Calculated properties

Q: What does DFT-r2SCAN give for O on N's site next to Zr on Al's site in wurtzite AlN [P63mc] (charge -2) (remark: such values missed their lab check, which had only other elements)?
A: The ΔE<sub>B</sub>(Al 2p) w.r.t. perfect bulk (initial-state approx., 1 atom, 3.2 Å from defect center) is -0.94 eV and the ΔE<sub>B</sub>(Al 2p) w.r.t. perfect bulk (initial-state approx., 1 atom, 4.7 Å from defect center) is -1.21 eV.